clean Mo(110), Cl atom (bonded to Si) of intact adsorbed SiCl4, adsorbed at an areal density of 0.89/nm²; r2SCAN on r2SCAN+rVV10 geometries (remark: at best metastable, as a reacted form is lower; a charge-transfer final state, so the main line may lie higher); Bader charge on core-ionised Cl, counting the hole's positive charge -0.12 e; gain in QTAIM electron population of the adsorbate due to the core hole (exaggerates the charge transfer) 0.86
diamond cubic silicon, nearest-neighbor Ge_Si–V_Si pair, charge +1, spin 1/2, about Cs symmetry, nucleus: Si with 3 Si at 2.34 Å, with the most spin; HSE (remark: sensitive to the k-mesh; rough, as it's sensitive to the k-mesh; the isotropic part lacks core polarization); ²⁹Si HFC A_xx (principal value of smallest magnitude) -285 MHz; ²⁹Si principal hyperfine coupling constant (intermediate in magnitude) -285 MHz; largest-magnitude principal component of A(²⁹Si) -453 MHz
bcc W(110) with one adsorbed Cl atom per cell, 114 Å² surface cell; PBEsol+SOC + Boltzmann transport (remark: the same calculation in r2SCAN missed its lab check); drift-momentum loss fraction 1 − p on electron scattering (specular = 0) 0.205; resistivity size-effect coefficient per surface, Δρ × t, thick-film limit, average over current directions 3.24 μΩ cm nm; (ρ − ρ_bulk)·d per surface of a thick film, current parallel to [001] 2.96 μΩ cm nm; (ρ − ρ_bulk)·d per surface of a thick film, current parallel to [11̄0] 3.53 μΩ cm nm; per-defect diffuse scattering cross section 15.7 Å²; surface-defect resistivity increase times thickness, referred to the clean surface, per 1 nm⁻² of defects 2.48 μΩ cm nm
clean Ru(0001), C atom (bonded to 2 H and 2 C) of intact adsorbed EtCOOH, adsorbed at an areal density of 0.99/nm²; RPBE ΔSCF on r2SCAN+rVV10 geometries (remark: not checked against measurements; the hole is probably overscreened in this small cell; a charge-transfer final state, so the main line may lie higher); core-level C 1s binding-energy shift (relative to C bonded to 2 H and 2 C in gaseous EtCOOH, after adding the adsorbate-free surface's work function) -0.59 eV